First-principles data

At the rev-vdW-DF2 level, a sheet of FeMoO4Cl [P4/nmm] (1 layer) (remark: not the ground state) shows an IP of 7.68 eV.
According to r²SCAN, Ba6Se5 [C2/m] has an E_f of -2.14 eV/atom.
At the HSE level, the Cu_Pd defect (site 2 of 3) in La2Pd4AgSi3 [P-4m2] (1 in 16) shows a substitution energy of 1.22 eV.
At the LDA level, the neutral H_i defect in TiNbCo6 [Fm-3m] (32-atom cell, from the pure elements) (remark: doubtful: it includes the strain energy of another functional's geometry) shows a formation energy E_f of -0.95 eV.
According to MS-B86bl, the neutral Fe_Ta defect in Ba2FeTaO6 [Fm-3m] (40-atom cell) (remark: not the ground state) has a computed largest spacing between adjacent energy levels near the Fermi level of 0.244 eV and a computed ε(lowest unoccupied) − ε(highest occupied) of 0.244 eV.
At the HISS level, the Bi_Te defect in Sr2OTe [P4/nmm] (1 in 8) shows a computed largest spacing between adjacent energy levels near the Fermi level of 1.327 eV, a computed ε(lowest unoccupied) − ε(highest occupied) of 0.937 eV and a M_tot per cell of 1 μB.
At the MS-B86bl level, the KRh2P2(100) surface [I4/mmm] (7.8 Å film) shows an E_vac − EF of 4.15 eV.
According to mBEEF, InSn2Sb [I-42d] has a density of states within about 0.2 eV of the Fermi energy of 0.041 states/eV per atom.
According to GGA-PBEsol, orthorhombic NiGe [Pnma] has a density of states within about 0.4 eV of the Fermi energy of 0.310 states/eV per atom.
According to r²SCAN, the Cl_O defect in Rb2AcOsO6 [Fm-3m] (4.17% Cl) has a density of states within about 0.4 eV of the Fermi energy of 0.525 states/eV per atom.
According to PET-MAD-S 1.6 (machine-learned potential), Sr3LaAg2Zn2 [Cm] has an E_f of -0.26 eV/atom.
According to GGA-PBEsol, TiWCo2Si4 [P2/m] has a net spin moment of 0.00 μB per atom.
At the GGA-PBEsol level, Zr2MoAu [P4/mmm] shows a density of states within about 0.2 eV of the Fermi energy of 0.788 states/eV per atom, a ⟨vF⟩ of 3.974 10⁵ m/s, a polycrystalline shear modulus in the Voigt-Reuss-Hill approximation of 40.18 GPa, an isotropic Young's modulus in the Voigt–Reuss–Hill (VRH) scheme of 110.9 GPa, a second-order elastic constant C11 of 231.6 GPa and a second-order elastic constant C12 of 131.4 GPa.
According to SOGGA, Co8Ga [I4/mmm] has a net spin moment of 1.29 μB per atom.
According to HSE, the (010) surface of AgSn2Bi [P21/m] (13.0 Å film) has a density of states within about 0.2 eV of the Fermi energy of 0.521 states/eV per atom.
According to HSE, the (100) surface of CrPd4Au4 [I4/mmm] (8.4 Å film) (remark: not the ground state) has a computed band gap Eg of 0.00 eV.
According to GGA-PBEsol, the (010) surface of AgCd2GaSe4 [Cm] (4.2 Å film) has an E_vac − E_CBM of 3.82 eV.
According to optB88-vdW, Mo substituting for Ge (site 2 of 2) in 4H-Ge [P63/mmc] (1 in 32) has a M_tot per cell of 2.059 μB and a largest on-site spin moment of 1.611 μB.
According to DD-r2SCANH, the neutral V_N defect (site 2 of 6) in ScAl5N6 [P3m1] (48-atom cell) has a computed ε(lowest unoccupied) − ε(highest occupied) of 1.518 eV, a M_tot per cell of 1 μB and a largest on-site spin moment of 0.087 μB.
At the rev-vdW-DF2 level, Mg4PdAg2 [R-3m] shows a density of states within about 0.4 eV of the Fermi energy of 0.329 states/eV per atom.
At the r2SCAN+rVV10 level, the TaRuCoZn(110) surface [F-43m] (4.2 Å film) (remark: doubtful) shows a density of states within about 0.2 eV of the Fermi energy of 0.867 states/eV per atom.
According to PBEsol+DMFT, the (100) surface of TiRhCu2 [I4/mmm] (5.3 Å film) has a largest persistent d-electron local moment in the paramagnet of 0.321 μB, a largest equal-time local magnetic moment of any d shell of 1.679 μB and a quasiparticle mass enhancement of 1.210.
According to HSE, the AgCu2Al2(100) surface [P4/mbm] (3.6 Å film) has a density of states within about 0.2 eV of the Fermi energy of 0.283 states/eV per atom.
According to r²SCAN, BaAg2InSe4 [I-42m] has a lattice parameter a of 7.274 angstrom, a c of 8.290 angstrom, a calculated density of 5.935 g/cm3, a mean nearest-neighbour distance of 2.718 angstrom and a smallest interatomic separation of 2.611 angstrom.